First-principles data

Formula & Symmetry & Case & Functional & Average nearest-neighbor distance ⟨d$_{NN}$⟩ [Å] & Slab thickness d between the centres of the outermost atoms [Å] & Minimum distance between any two atoms [Å] \\
\hline
AuCuF$_6$ & P2$_1$/c & (0 1 0)-oriented surface, t$_{film}$ = 8.3 Å & PBEsol & 1.874 & 7.829 & 1.730 \\